Calculated properties

the gas-phase ligand exchange CoCl2 + SiH3N(CH3)2 → Co(N(CH3)2)Cl + SiH3Cl
functional: ωB97M-V//ωB97X-D3(BJ)
remark: not checked against measurements
enthalpy of reaction at 298 K: 47.6 kJ/mol
Gibbs free energy change for the reaction at 100 °C and 1 bar: 42.3 kJ/mol
Gibbs free energy change for the reaction at 200 °C and 1 bar: 41.0 kJ/mol
Gibbs free energy change for the reaction at 300 °C and 1 bar: 39.8 kJ/mol
Gibbs free energy change for the reaction at 400 °C and 1 bar: 38.7 kJ/mol

the gas-phase ligand exchange SiH2I2 + In(CH3)3 → SiHI2CH3 + InH(CH3)2
functional: PBE0-D3(BJ)//ωB97X-D3(BJ)
remark: not checked against measurements
enthalpy of reaction at 298 K: -38.4 kJ/mol

the gas-phase protolysis RhClF5 + HCl → RhCl2F4 + HF
functional: PBE0-D3(BJ)//ωB97X-D3(BJ)
remark: the same calculation in ωB97M-V missed its lab check on transition metals' reaction enthalpies; a species has a lower, rearranged form
enthalpy of reaction at 298 K: -92.5 kJ/mol

gas-phase oxidative addition Ru(CH3)Cp(CO) + GeH4 → RuH(GeH3)(CH3)Cp(CO)
functional: PBE0-D3(BJ)//ωB97X-D3(BJ)
remark: the same calculation in ωB97M-V missed its lab check on transition metals' reaction enthalpies
enthalpy of reaction at 298 K: -152.1 kJ/mol

gas-phase reaction Mo(CO)5 + B(OH)(OSiH3)2 → MoH(OB(OSiH3)2)(CO)5, second reactant: a molecular model of boron's hydroxyl; surface modeled: silica
functional: ωB97M-V//ωB97X-D3(BJ)
remark: not checked against measurements; the path may end in a higher isomer of the product
enthalpy of reaction at 298 K: -25.5 kJ/mol
Gibbs free energy change for the reaction at 100 °C and 1 bar: 40.4 kJ/mol
Gibbs free energy change for the reaction at 200 °C and 1 bar: 58.8 kJ/mol
Gibbs free energy change for the reaction at 300 °C and 1 bar: 77.2 kJ/mol
Gibbs free energy change for the reaction at 400 °C and 1 bar: 95.4 kJ/mol

gas-phase protolysis WH2Cp2 + PH3 → WH(PH2)Cp2 + H2
functional: PBE0-D3(BJ)//ωB97X-D3(BJ)
remark: the same calculation in ωB97M-V missed its lab check on transition metals' reaction enthalpies
enthalpy of reaction at 298 K: -3.8 kJ/mol

Ir(cod)Cp(g) + HCOOH(g) → Ir(HCOO)(cod)(g) + CpH(g), cod: 1,5-cyclooctadiene
functional: r2SCAN-D4//ωB97X-D3(BJ)
remark: the same calculation in ωB97M-V missed its lab check on transition metals' reaction enthalpies
enthalpy of reaction at 298 K: 71.8 kJ/mol

the gas-phase reaction Hf(N(CH3)2)3Cp + cyclo[NHSiH2NHSiH2] → Hf(NHSiH2NHSiH2N(CH3)2)(N(CH3)2)2Cp, second reactant: a molecular model of a silazane ring of two Si; surface modeled: silicon nitride
functional: PW6B95-D3(BJ)//ωB97X-D3(BJ)
remark: not checked against measurements; a structure keeps a stray imaginary mode
enthalpy of reaction at 298 K: -123.2 kJ/mol

the gas-phase abstraction TiCl4 + GeH3 → TiCl3 + GeH3Cl
functional: PBE0-D3(BJ)//ωB97X-D3(BJ)
remark: the same calculation in ωB97M-V missed its lab check on transition metals' reaction enthalpies
enthalpy of reaction at 298 K: -40.2 kJ/mol

gas-phase ligand-exchange reaction TiH$_{2}$Cl$_{2}$ + AlH$_{3}$ → TiH$_{3}$Cl + AlH$_{2}$Cl
functional: PW6B95-D3(BJ)//ωB97X-D3(BJ)
remark: not checked against measurements
enthalpy of reaction at 298 K: 46.1 kJ/mol

oxidative addition reaction NiCl$_{2}$ + SiH$_{2}$Cl$_{2}$ → Ni(SiH$_{2}$Cl)Cl$_{3}$ in the gas phase
functional: PW6B95-D3(BJ)//ωB97X-D3(BJ)
remark: the same calculation in ωB97M-V missed its lab check on transition metals' reaction enthalpies; a species has a lower, rearranged form; an atom bridges the metal and another atom in the product; a species is a high-lying quintet, not what would really form
enthalpy of reaction at 298 K: 309.0 kJ/mol

the gas-phase addition MoO2(acac)2 + BCl3 → MoO(BCl2O)(acac)2Cl, acac: acetylacetonate
functional: r2SCAN-D4//ωB97X-D3(BJ)
remark: not checked against measurements
enthalpy of reaction at 298 K: -38.0 kJ/mol